First-principles data

With r2SCAN + SOC, we obtain for conduction electrons in cubic Ca3AsN (remark: The undoped crystal's own electrons and holes change the coefficient by 10 μV/K or more up to 10¹⁸ per cm³ at 900 K, and the second set's often at heavier doping and lower temperature too. Those values hang on the gap, and on giving electrons and holes the same relaxation time. r2SCAN usually makes a gap too narrow. HSE06 gives these bands a gap of 1.44 eV) a thermopower S with 1e+18 carriers/cm³ at 900 K of -576 μV K⁻¹, a thermopower S with 1e+19 carriers/cm³ at 900 K of -391 μV K⁻¹, a thermopower S with 1e+20 carriers/cm³ at 900 K of -204 μV K⁻¹ and a thermopower S with 1e+21 carriers/cm³ at 900 K of -72 μV K⁻¹.
With HSE06 + SOC, we obtain for electrons in AuSbF6 in Fm-3m a maximum PF/τ at 300 K of 3.0 ×10¹⁰ W/(m K² s), a maximum PF/τ at 600 K of 8.4 ×10¹⁰ W/(m K² s) and a maximum PF/τ at 900 K of 15 ×10¹⁰ W/(m K² s).
With r2SCAN+rVV10, we obtain for zirconium molybdate (ZrMo2O8) in P-3m1, No. 164 a pressure dependence ∂νi/∂P of the highest-frequency vibration of -4.8 cm-1/GPa, a Gruneisen parameter of the highest phonon mode of -0.03, a minimum Grüneisen coefficient of vibrational modes with wavenumbers of at least 50 cm-1 of -0.54 and a B0 of 5.4 GPa. Measurements on ZrMo2O8 (α, P-31c) find a bulk modulus of 17 GPa.
With PBEsol+U, we obtain for europium ruthenium oxide (Eu5Ru2O12) in C2/m, No. 12 (remark: without LO-TO splitting) a highest-frequency Γ mode without LO–TO splitting of 704 1/cm.
With r2SCAN+U, we obtain for copper nickel oxide (Cu2NiO4) in C2/c, No. 15 an E_hull of 75 meV atom⁻¹ and a mass density of 6.11 g/cm3.
Calculations on MgCrTiP3O12 in R3c, No. 161 with r2SCAN+U and HSE06 yield a static dielectric constant of 9.2.
With r2SCAN, we obtain for samarium oxysulfide (Sm2O2S) in P-3m1, No. 164 (calculated at 300 K) a cutoff frequency for 50% of the phonon heat transport in 100 nm grains of 90 1/cm and a cutoff frequency for 90% of the phonon heat transport in 100 nm grains of 182 1/cm.
With r2SCAN + SOC, we obtain for conduction electrons in Te2SO7 in Pmn21, No. 31 a thermopower S with 1e+18 carriers/cm³ at 600 K of -715 μV K⁻¹, a thermopower S with 1e+19 carriers/cm³ at 600 K of -517 μV K⁻¹, a thermopower S with 1e+20 carriers/cm³ at 600 K of -322 μV K⁻¹ and a thermopower S with 1e+21 carriers/cm³ at 600 K of -144 μV K⁻¹.